DFT results

formula; space group; case; method; remark; result
Al6CuPt4Rh; I4/mmm; -; PET-OMat-S (machine-learned potential); without LO-TO splitting; top zone-centre optical mode 333 cm-1
TaNb5S6; P-31m; +3% biaxial strain in the (0001) plane, other dimensions held; r²SCAN; without LO-TO splitting; top zone-centre optical mode 341 cm-1
AuLaO2S; P21; -; HSE06; -; calculated energy gap 2.3 eV
Cu7Pd; Fm-3m; -; PBEsol; -; "lowest zone-centre optic mode frequency (negative when imaginary) 106.3 cm-1; λep 0.095; conduction-electron mean free path at 300 K 43.51 nm"
As4In7PSb2; R3m; -; PET-MAD-S 1.6 (machine-learned potential); -; "stiffness matrix element C44 21.34 GPa; isotropic Poisson ratio (VRH) 0.303; hardness (Vickers, empirical estimate) 3.584 GPa; polycrystalline longitudinal elastic wave velocity vl 3.911 km/s; transverse acoustic velocity vT in polycrystalline form 2.079 km/s; elastic Debye temperature θD 223.2 K"
CdHg2Mg3Se2Te4; P1; -; evGW0@r2SCAN; -; calculated energy gap 1.9 eV
Cu3Ni2Pt; P3m1; -; LDA; -; "density of electronic states g(E) within roughly 0.2 eV on either side of the Fermi level 0.958 states/eV per atom; near-EF spin polarization -52.65 %; maximum local spin moment 0.430 Bohr magnetons"
AlCo2Ni; P4/mmm; -1% uniaxial strain parallel to [110]; r²SCAN; -; "density of electronic states g(E) within roughly 0.2 eV on either side of the Fermi level 0.648 states/eV per atom; Fermi-surface average of vF 2.582 10⁵ m/s; near-EF spin polarization -63.22 %; maximum local spin moment 1.688 Bohr magnetons; E_strain 1.332 meV per atom; uniaxial stress (+ tensile, − compressive) -3.818 GPa"
Zr2Cu2GaAl; P-6m2; on the lattice of Zr2Pt2GaAl; HISS; -; calculated energy gap 0.0 eV
Ca3I2MgPSb; Pm; -; r²SCAN; -; formation energy -1.4 eV atom⁻¹
BaRhZn2; R3m; lattice parameters set to BaRhCu2 values; r²SCAN; -; "density of electronic states g(E) within roughly 0.2 eV on either side of the Fermi level 0.445 states/eV per atom; Fermi-surface average of vF 4.426 10⁵ m/s; direction-averaged Drude plasma frequency 3.692 eV; free-carrier plasma energy in the ab plane 4.205 eV; unscreened plasma frequency along c 2.352 eV; mean ρ0 × λ over crystal directions 20.80 10⁻¹⁶ Ω m²"
AuBiCaSr; F-43m; -; PBEsol; -; atomic volume 28 Å3/atom